Within r²SCAN+U, Cr3 Na4 O8 V1 (R-3m) is found to have an energy separation to the next valence band of the same spin of 0.04 eV.

Within r2SCAN, La2 Ni1 Y1 (Cmcm) is found to have a ⟨q_Bader⟩(La) of 0.60 e, a ⟨q_Bader⟩(Y) of 0.64 e and a ⟨q_Bader⟩(Ni) of -1.84 e.

Cu1 Ir1 Rh2 Y4 (P4/mmm) was studied in r2SCAN, where its EFG V_zz (Y) equals -3.27 ×10²¹ V/m², its η of the EFG at Y equals 0.50, its EFG V_zz (Cu) equals -0.20 ×10²¹ V/m², its η of the EFG at Cu equals 0.00, its magnitude of C_Q(Cu) equals 1.08 MHz and its frequency of the uppermost Cu NQR line equals 0.540 MHz.

Within r2SCAN, In3 Pd2 Sr2 (C2/m) is found to have a shear modulus G of 25.2 GPa, a Young's modulus of 65.6 GPa, a Poisson's ratio of 0.30, a density ρ of 6.88 g/cc, a B of 52.9 GPa and an A^U of 1.1.